Q: What does PBEsol give for a BaTiO3-based perovskite alloy with 4 Sr on the Ba sublattice and 4 Hf on the Ti sublattice per 8 formula units (one quasi-random cell, stress-free, space group P1) (remark: not checked against measurements)?
A: The lowest optical phonon frequency ω(Γ) for the 40-atom cell with no LO-TO correction is 64 cm-1 and the Gamma-point frequency of the top optical branch (40-atom cell, nonanalytic term omitted) is 845 cm-1.

Q: What does PBEsol give for rutile TiO2 with 1 V for Ti and 1 N for O in 16 formula units (lowest arrangement found, stress-free, space group Cm) (remark: not checked against measurements)?
A: The lowest optical phonon frequency ω(Γ) for the 48-atom cell with no LO-TO correction is 63 cm-1 and the Gamma-point frequency of the top optical branch (48-atom cell, nonanalytic term omitted) is 962 cm-1.

Q: What does PBEsol give for (Zn, Ta) co-doped anatase TiO2 (1 Zn_Ti + 2 Ta_Ti in 16 f.u.) (lowest arrangement found, stress-free, space group P-4m2) (remark: not checked against measurements)?
A: The lowest optical phonon frequency ω(Γ) for the 48-atom cell with no LO-TO correction is 58 cm-1 and the Gamma-point frequency of the top optical branch (48-atom cell, nonanalytic term omitted) is 847 cm-1.